Calculated properties

| compound | system | theory | remark | result |
|---|---|---|---|---|
| surface step Si₃H₈* + Cl* → SiH₃SiH₂SiH₂* + HCl* on the Si-terminated NiSi₂(111) surface carrying 8.7 preadsorbed Cl per nm² | 1.15 nm² of surface per periodic cell | harmonic transition-state theory on optB88-vdW//rev-vdW-DF2 | the same calculation in rev-vdW-DF2 missed its lab check on clean surfaces' barriers; the surface itself rearranges; the layer rearranges into a higher form than its reference, and a lower one may exist; the barrier may be too high, as the path starts above the reactants' lowest state; only an estimate, as no saddle converged | log10 of the forward rate constant in s⁻¹ (200 °C, per site at unit coverages) -15.2; log10 of the forward rate constant in s⁻¹ (300 °C, per site at unit coverages) -10.5; log10 of the forward rate constant in s⁻¹ (400 °C, per site at unit coverages) -7.2; log10 of the backward rate constant in s⁻¹ (300 °C, per site at unit coverages) -4.9 |
| reaction Al(CH₃O)(CH₃)* → Al(CH₃)* + CH₃O* on Al-terminated D0₂₃-ZrAl₃(110) | - | harmonic transition-state theory on r²SCAN+rVV10//rev-vdW-DF2 | the same calculation in rev-vdW-DF2 missed its lab check on barriers | log10 of the forward rate constant in s⁻¹ (200 °C) 5.7; log10 of the forward rate constant in s⁻¹ (300 °C) 6.8; log10 of the forward rate constant in s⁻¹ (400 °C) 7.6; log10 of the backward rate constant in s⁻¹ (300 °C, per site at unit coverages) 7.3 |